DFT results

compound	case	theory	remark	net Bader charge of the aluminum atom under attack [e]	net Bader charge on the departing O [e]
Al2SiO5 (amorphous)	reaction Al-O + NH3 → Al-NH2 + H-O of one molecule with one Al-O bond, unreacted host alone, one representative scissile bond (1.8 Å), target Al centre bound to 4 O, leaving-group O bound to 3 Al at 123° and 127° to the scissile bond	r²SCAN+rVV10	a learned potential made the glass	2.50	-1.66